Calculated properties

Q: What does r2SCAN give for chalcostibite CuSbS₂ (+2.4% biaxial strain in (100), no Poisson relaxation)?
A: The strain energy is 7.782 meV atom⁻¹ and the average in-plane stress (tensile positive) is 2.244 GPa.